First-principles data

formula, symmetry, system, theory, remark, conduction band minimum below the vacuum level [eV], expt.
SnHgSeTe, R3m, "sheet, 1 layer", LDA, doubtful, 4.56, -
Cd3Hg2S4Se (11-20), R3m, 6.4 Å thick film, PBEsol+D3, -, 4.08, -
Bi5SbTe9, -, sheet, r²SCAN, -, 4.36, -
Ge2N4Si (010), P21/m, 4.6 Å thick film, HSE06@PBE, -, 5.26, -
HLi4N (001), I41/a, 9.8 Å thick film, PBE0@PBE, -, 1.04, -
MgO2Zn, -, "film, in (110) orientation,, parent-cubic {100} orientation, with a thickness of about 8 Å", HSE06@PBE, -, 2.89, -
GeO4Ti (100), Cmmm, 9.6 Å thick film, LDA, -, 6.85, -
Bi2SeTe2, -, two-dimensional (2D) nanosheet, GGA-PBE, -, 3.76, -
BiIn2Sb (11-20), R3m, 9.5 Å thick film, LAK, -, 3.86, -
α-GeTe, R3m, "(11-20) surface, 8.4 Å film", HSE06@PBE, -, 3.92, "GeTe (R3m): electron affinity 4.2 eV (2e+20 carriers per cm³, from Al-Al2O3-GeTe junction, tunnelling)"
GaAlO3, R-3, "(0001) surface, 4.4 Å film", HSE06@PBE, -, 2.64, -
ferroelectric orthorhombic HfO2 (100), -, 5.3 Å thick film, rev-vdW-DF2, -, 3.49, HfO2 (phase not stated): electron affinity 2.7 eV
ThSiO4, I41/amd, "(110) surface, 10.1 Å film", r²SCAN+SOC, -, 2.54, -
2H-CSi (10-10), P63mc, H-terminated 10.7 Å slab, optB88-vdW, -, 2.03, -
BiSbSe3, -, sheet, GGA-PBEsol, -, 5.03, -
MgCd4Se5, I-4m2, "(100) surface, 6.4 Å film", GGA-PBEsol, -, 4.08, -
C, Fd-3m, "(111) surface, 22.6 Å film, hydrogen-capped", HSE06@PBE, -, 0.73, -
Ga2SSe, R3m, "two-dimensional (2D) nanosheet, 3L", HSE06@PBE, doubtful, 3.51, -
tetrarooseveltite (AsBiO4), -, "(001) slab, 8.9 Å thick film", HSE06@PBE, -, 4.41, -
AlGaIn2Se2Te2, -, two-dimensional (2D) nanosheet, WC, -, 4.54, -
2H-WSSe, P63mc, "sheet, 1 layer", r²SCAN, doubtful, 4.04, -
AlN3Sc2, -, "film, in (10-10) orientation,, around 8 Å thick, {211} surface in the parent cubic setting, substitutional Y on the outermost Sc sites", GGA-PBEsol, -, 2.43, -
Pb2SSe (100), P4/nmm, 6.4 Å thick film, HSE06@PBE, -, 3.78, -
GeLi2O6W (11-20), R-3, 7.6 Å thick film, GGA-PBE, -, 5.31, -
AlN (110), F-43m, 7.7 Å thick film, HSE06@PBE, -, 2.75, "AlN (wurtzite, P63mc): electron affinity 1.9 eV (298 K)"
Cd2HgS2Se, P3m1, "(11-20) surface, 6.4 Å film", WC, -, 4.45, -
Cd3HgTe4, Cm, "(010) surface, 9.2 Å film", GGA-PBEsol, -, 3.94, -
CsCl-type AuCs (110), Pm-3m, 6.2 Å thick film, HSE06@PBE, -, 1.87, AuCs (Pm-3m): electron affinity 1.5 eV
beta-NOTa (001), P21/c, 10.2 Å thick film, GGA-PBEsol, -, 5.19, -
NbO5V (010), Cm, 5.5 Å thick film, r²SCAN, -, 4.72, -
O3PbS (010), P21/m, 10.6 Å thick film, LDA, -, 3.44, -
Cl6CsKSn (110), F-43m, 11.1 Å thick film, GGA-PBE, -, 4.57, -